r2SCAN+U+rVV10 run on Cs2CrBr2Cl4 (Fmmm, no. 69) finished: plasma energy = 0.90 eV, r.m.s. Fermi speed = 1.20 ×10⁵ m/s, λ × ρ_0 = 81.7 ×10⁻¹⁶ Ω m², smallest principal plasma frequency = 0.55 eV, largest principal plasma frequency = 1.23 eV, resistivity × MFP along the best axis = 48.3 ×10⁻¹⁶ Ω m²
DFT (r2SCAN) run on Ba3YBi2O9 (P-3m1, no. 164) finished: plasma energy = 1.91 eV, r.m.s. Fermi speed = 4.08 ×10⁵ m/s, λ × ρ_0 = 61.1 ×10⁻¹⁶ Ω m², smallest principal plasma frequency = 0.84 eV, largest principal plasma frequency = 2.26 eV, resistivity × MFP along the best axis = 45.8 ×10⁻¹⁶ Ω m²
DFT (r2SCAN) run on YScCuZn (F-43m, no. 216) finished: plasma energy = 4.61 eV, r.m.s. Fermi speed = 4.71 ×10⁵ m/s, λ × ρ_0 = 11.3 ×10⁻¹⁶ Ω m²
r2SCAN+rVV10 run on Tl2PaPuS4 (P2/m, no. 10) finished: plasma energy = 0.96 eV, r.m.s. Fermi speed = 1.83 ×10⁵ m/s, λ × ρ_0 = 102 ×10⁻¹⁶ Ω m², smallest principal plasma frequency = 0.02 eV, largest principal plasma frequency = 1.45 eV, resistivity × MFP along the best axis = 46.1 ×10⁻¹⁶ Ω m²
DFT (r2SCAN) run on Ba3Sr4Mg (P4/mmm, no. 123) finished: plasma energy = 2.15 eV, r.m.s. Fermi speed = 3.43 ×10⁵ m/s, λ × ρ_0 = 45.3 ×10⁻¹⁶ Ω m², smallest principal plasma frequency = 1.27 eV, largest principal plasma frequency = 2.47 eV, resistivity × MFP along the best axis = 34.6 ×10⁻¹⁶ Ω m²
DFT (r2SCAN) run on BaMgPdZn2 (Imm2, no. 44) finished: plasma energy = 4.71 eV, r.m.s. Fermi speed = 6.43 ×10⁵ m/s, λ × ρ_0 = 15.6 ×10⁻¹⁶ Ω m², smallest principal plasma frequency = 4.13 eV, largest principal plasma frequency = 5.08 eV, resistivity × MFP along the best axis = 13.4 ×10⁻¹⁶ Ω m²
DFT (r2SCAN) run on Ca2Pt2InGa3 (Cm, no. 8) finished: plasma energy = 4.89 eV, r.m.s. Fermi speed = 6.72 ×10⁵ m/s, λ × ρ_0 = 14.6 ×10⁻¹⁶ Ω m², smallest principal plasma frequency = 4.06 eV, largest principal plasma frequency = 5.43 eV, resistivity × MFP along the best axis = 12.0 ×10⁻¹⁶ Ω m²
DFT (r2SCAN) run on ScZnSn (P6_3/mmc, no. 194) finished: plasma energy = 4.18 eV, r.m.s. Fermi speed = 5.45 ×10⁵ m/s, λ × ρ_0 = 16.5 ×10⁻¹⁶ Ω m², smallest principal plasma frequency = 3.63 eV, largest principal plasma frequency = 5.11 eV, resistivity × MFP along the best axis = 12.1 ×10⁻¹⁶ Ω m²
DFT (r2SCAN) run on Sc2ZrGa4 (I4/mmm, no. 139) finished: plasma energy = 4.40 eV, r.m.s. Fermi speed = 4.67 ×10⁵ m/s, λ × ρ_0 = 12.8 ×10⁻¹⁶ Ω m², smallest principal plasma frequency = 4.20 eV, largest principal plasma frequency = 4.79 eV, resistivity × MFP along the best axis = 12.1 ×10⁻¹⁶ Ω m²
r2SCAN+rVV10 run on Y4Te3 (I-43d) finished: plasma energy = 1.01 eV, r.m.s. Fermi speed = 2.14 ×10⁵ m/s, λ × ρ_0 = 110 ×10⁻¹⁶ Ω m²
DFT (r2SCAN) run on Zr2CoN (Cmcm, no. 63) finished: plasma energy = 3.61 eV, r.m.s. Fermi speed = 4.24 ×10⁵ m/s, λ × ρ_0 = 17.1 ×10⁻¹⁶ Ω m², smallest principal plasma frequency = 1.63 eV, largest principal plasma frequency = 4.29 eV, resistivity × MFP along the best axis = 12.3 ×10⁻¹⁶ Ω m²
DFT (r2SCAN) run on BaSrGa2 (Amm2, no. 38) finished: plasma energy = 2.40 eV, r.m.s. Fermi speed = 2.79 ×10⁵ m/s, λ × ρ_0 = 25.4 ×10⁻¹⁶ Ω m², smallest principal plasma frequency = 1.65 eV, largest principal plasma frequency = 2.94 eV, resistivity × MFP along the best axis = 17.2 ×10⁻¹⁶ Ω m²
DFT (r2SCAN) run on Mg6Ni16Si7 (Fm-3m) finished: plasma energy = 2.37 eV, r.m.s. Fermi speed = 2.06 ×10⁵ m/s, λ × ρ_0 = 20.9 ×10⁻¹⁶ Ω m²
DFT (r2SCAN) run on W3NiP4 (Pm) finished: plasma energy = 2.50 eV, r.m.s. Fermi speed = 2.35 ×10⁵ m/s, λ × ρ_0 = 20.2 ×10⁻¹⁶ Ω m², smallest principal plasma frequency = 2.07 eV, largest principal plasma frequency = 2.95 eV, resistivity × MFP along the best axis = 15.1 ×10⁻¹⁶ Ω m²
DFT (r2SCAN) run on Bi2ScIrO8 (Cmmm, no. 65) finished: plasma energy = 2.27 eV, r.m.s. Fermi speed = 3.17 ×10⁵ m/s, λ × ρ_0 = 31.9 ×10⁻¹⁶ Ω m², smallest principal plasma frequency = 1.27 eV, largest principal plasma frequency = 3.11 eV, resistivity × MFP along the best axis = 17.9 ×10⁻¹⁶ Ω m²
r2SCAN+rVV10 run on Sc6BiSb5 (C2/m, no. 12) finished: plasma energy = 2.66 eV, r.m.s. Fermi speed = 6.88 ×10⁵ m/s, λ × ρ_0 = 48.7 ×10⁻¹⁶ Ω m², smallest principal plasma frequency = 2.61 eV, largest principal plasma frequency = 2.70 eV, resistivity × MFP along the best axis = 47.3 ×10⁻¹⁶ Ω m²
DFT (r2SCAN) run on UAuSb2 (P4/nmm, no. 129) finished: plasma energy = 3.55 eV, r.m.s. Fermi speed = 6.01 ×10⁵ m/s, λ × ρ_0 = 32.3 ×10⁻¹⁶ Ω m², smallest principal plasma frequency = 1.53 eV, largest principal plasma frequency = 4.21 eV, resistivity × MFP along the best axis = 25.5 ×10⁻¹⁶ Ω m²
DFT (r2SCAN) run on MgIrZn4 (P6/mmm) finished: plasma energy = 5.96 eV, r.m.s. Fermi speed = 9.37 ×10⁵ m/s, λ × ρ_0 = 13.1 ×10⁻¹⁶ Ω m², smallest principal plasma frequency = 4.76 eV, largest principal plasma frequency = 6.48 eV, resistivity × MFP along the best axis = 11.0 ×10⁻¹⁶ Ω m²
r2SCAN+rVV10 run on In3Se4 (C2/m) finished: plasma energy = 2.74 eV, r.m.s. Fermi speed = 6.68 ×10⁵ m/s, λ × ρ_0 = 45.9 ×10⁻¹⁶ Ω m², smallest principal plasma frequency = 1.50 eV, largest principal plasma frequency = 3.49 eV, resistivity × MFP along the best axis = 27.7 ×10⁻¹⁶ Ω m²
DFT (r2SCAN) run on ZrPt9Sn2 (P4/mmm) finished: plasma energy = 1.99 eV, r.m.s. Fermi speed = 2.98 ×10⁵ m/s, λ × ρ_0 = 39.5 ×10⁻¹⁶ Ω m², smallest principal plasma frequency = 1.73 eV, largest principal plasma frequency = 2.11 eV, resistivity × MFP along the best axis = 35.6 ×10⁻¹⁶ Ω m²
DFT (r2SCAN) run on La8CoRh2Cu (P2/m, no. 10) finished: plasma energy = 2.09 eV, r.m.s. Fermi speed = 2.36 ×10⁵ m/s, λ × ρ_0 = 29.4 ×10⁻¹⁶ Ω m², smallest principal plasma frequency = 1.88 eV, largest principal plasma frequency = 2.34 eV, resistivity × MFP along the best axis = 24.4 ×10⁻¹⁶ Ω m²
DFT (r2SCAN) run on Ta3RuAl2C (Fd-3m, no. 227) finished: plasma energy = 2.46 eV, r.m.s. Fermi speed = 3.29 ×10⁵ m/s, λ × ρ_0 = 29.7 ×10⁻¹⁶ Ω m²
DFT (r2SCAN) run on La2Mn2Si2N (C2/m, no. 12) finished: plasma energy = 1.29 eV, r.m.s. Fermi speed = 2.20 ×10⁵ m/s, λ × ρ_0 = 70.8 ×10⁻¹⁶ Ω m², smallest principal plasma frequency = 1.05 eV, largest principal plasma frequency = 1.55 eV, resistivity × MFP along the best axis = 48.7 ×10⁻¹⁶ Ω m²
DFT (r2SCAN) run on Ag3Bi3AlS8 (R-3m) finished: plasma energy = 2.51 eV, r.m.s. Fermi speed = 4.21 ×10⁵ m/s, λ × ρ_0 = 35.1 ×10⁻¹⁶ Ω m², smallest principal plasma frequency = 2.22 eV, largest principal plasma frequency = 2.64 eV, resistivity × MFP along the best axis = 33.1 ×10⁻¹⁶ Ω m²
DFT (r2SCAN) run on Sr2Cu3Zn5 (P-4m2, no. 115) finished: plasma energy = 5.27 eV, r.m.s. Fermi speed = 7.08 ×10⁵ m/s, λ × ρ_0 = 13.1 ×10⁻¹⁶ Ω m², smallest principal plasma frequency = 4.18 eV, largest principal plasma frequency = 5.73 eV, resistivity × MFP along the best axis = 11.0 ×10⁻¹⁶ Ω m²
DFT (r2SCAN) run on Sc2HfRh9 (P4/mmm, no. 123) finished: plasma energy = 5.49 eV, r.m.s. Fermi speed = 4.40 ×10⁵ m/s, λ × ρ_0 = 8.00 ×10⁻¹⁶ Ω m², smallest principal plasma frequency = 5.22 eV, largest principal plasma frequency = 5.63 eV, resistivity × MFP along the best axis = 7.62 ×10⁻¹⁶ Ω m²
DFT (r2SCAN) run on ZrZnSi (P-6m2, no. 187) finished: plasma energy = 2.37 eV, r.m.s. Fermi speed = 5.28 ×10⁵ m/s, λ × ρ_0 = 47.9 ×10⁻¹⁶ Ω m², smallest principal plasma frequency = 2.24 eV, largest principal plasma frequency = 2.60 eV, resistivity × MFP along the best axis = 41.1 ×10⁻¹⁶ Ω m²
r2SCAN+rVV10 run on Tl6Te3S (C2/m, no. 12) finished: plasma energy = 0.51 eV, r.m.s. Fermi speed = 3.15 ×10⁵ m/s, λ × ρ_0 = 670 ×10⁻¹⁶ Ω m², smallest principal plasma frequency = 0.41 eV, largest principal plasma frequency = 0.56 eV, resistivity × MFP along the best axis = 552 ×10⁻¹⁶ Ω m²
DFT (r2SCAN) run on Ca3Pd9B2Bi (P-3m1, no. 164) finished: plasma energy = 2.07 eV, r.m.s. Fermi speed = 4.49 ×10⁵ m/s, λ × ρ_0 = 55.6 ×10⁻¹⁶ Ω m², smallest principal plasma frequency = 1.99 eV, largest principal plasma frequency = 2.11 eV, resistivity × MFP along the best axis = 53.8 ×10⁻¹⁶ Ω m²
DFT (r2SCAN) run on Rh2CoSb (I4/mmm, no. 139) finished: plasma energy = 5.22 eV, r.m.s. Fermi speed = 7.17 ×10⁵ m/s, λ × ρ_0 = 13.9 ×10⁻¹⁶ Ω m², smallest principal plasma frequency = 4.27 eV, largest principal plasma frequency = 6.73 eV, resistivity × MFP along the best axis = 8.54 ×10⁻¹⁶ Ω m²
DFT (r2SCAN) run on Y8AsP3S4 (R-3m, no. 166) finished: plasma energy = 4.73 eV, r.m.s. Fermi speed = 7.83 ×10⁵ m/s, λ × ρ_0 = 18.0 ×10⁻¹⁶ Ω m², smallest principal plasma frequency = 4.54 eV, largest principal plasma frequency = 4.82 eV, resistivity × MFP along the best axis = 17.5 ×10⁻¹⁶ Ω m²
DFT (r2SCAN) run on RhPb (P6/mmm) finished: plasma energy = 5.22 eV, r.m.s. Fermi speed = 8.31 ×10⁵ m/s, λ × ρ_0 = 15.6 ×10⁻¹⁶ Ω m², smallest principal plasma frequency = 2.70 eV, largest principal plasma frequency = 8.19 eV, resistivity × MFP along the best axis = 6.56 ×10⁻¹⁶ Ω m²